Computed values

Within DFT (r2SCAN), In2Ga3Sn (C2/c) is found to have an average QTAIM atomic volume of In of 24.0 Å³, an average QTAIM atomic volume of Ga of 20.4 Å³ and an average QTAIM atomic volume of Sn of 26.9 Å³.
Within DFT (r2SCAN), tetragonal Co₅V₄ (I4/mmm) is found to have an average QTAIM atomic volume of V of 10.6 Å³ and an average QTAIM atomic volume of Co of 12.4 Å³.
orthorhombic PtRh₅V₂ (Amm2) was studied in DFT (r2SCAN), where its average QTAIM atomic volume of V equals 9.0 Å³, its average QTAIM atomic volume of Rh equals 14.8 Å³ and its average QTAIM atomic volume of Pt equals 16.9 Å³.
tetragonal Sn₆Ru₄Ba (I-42m) was studied in DFT (r2SCAN), where its average QTAIM atomic volume of Ba equals 24.4 Å³, its average QTAIM atomic volume of Ru equals 19.7 Å³ and its average QTAIM atomic volume of Sn equals 23.1 Å³.
Within DFT (r2SCAN), orthorhombic CoNi₂S₄ (Imma) is found to have an average QTAIM atomic volume of Ni of 10.8 Å³, an average QTAIM atomic volume of Co of 8.9 Å³ and an average QTAIM atomic volume of S of 17.9 Å³.
AgAlO2 (I-42d) was studied in DFT (r2SCAN), where its average QTAIM atomic volume of Ag equals 18.4 Å³, its average QTAIM atomic volume of Al equals 3.5 Å³ and its average QTAIM atomic volume of O equals 14.4 Å³.
Within DFT (r2SCAN), trigonal Pb₂Cs₂Si₂O₇ (P-3m1) is found to have an average QTAIM atomic volume of Cs of 32.6 Å³, an average QTAIM atomic volume of Pb of 26.6 Å³, an average QTAIM atomic volume of Si of 2.9 Å³ and an average QTAIM atomic volume of O of 17.0 Å³.
Rh3S4 (Fd-3m) was studied in DFT (r2SCAN), where its average QTAIM atomic volume of Rh equals 15.4 Å³ and its average QTAIM atomic volume of S equals 17.9 Å³.
Tl3Bi2AsTe6 (C2/m) was studied in r²SCAN+rVV10, where its average QTAIM atomic volume of Tl equals 31.3 Å³, its average QTAIM atomic volume of Bi equals 27.0 Å³, its average QTAIM atomic volume of As equals 20.9 Å³ and its average QTAIM atomic volume of Te equals 38.2 Å³.
Within r²SCAN+rVV10, monoclinic Sr₃Si₂As₄ (C2/c) is found to have an average QTAIM atomic volume of Sr of 20.2 Å³, an average QTAIM atomic volume of Si of 14.9 Å³ and an average QTAIM atomic volume of As of 37.6 Å³.
triclinic C₂₆H₆F₁₀N₂ (P-1) was studied in r²SCAN+rVV10, where its average QTAIM atomic volume of C equals 9.6 Å³, its average QTAIM atomic volume of H equals 6.6 Å³, its average QTAIM atomic volume of N equals 15.1 Å³ and its average QTAIM atomic volume of F equals 15.2 Å³.
triclinic C₂₆H₁₈Cl₆N₂O₂ (P-1) was studied in r²SCAN+rVV10, where its average QTAIM atomic volume of C equals 10.2 Å³, its average QTAIM atomic volume of H equals 6.4 Å³, its average QTAIM atomic volume of O equals 13.3 Å³, its average QTAIM atomic volume of N equals 16.0 Å³ and its average QTAIM atomic volume of Cl equals 30.2 Å³.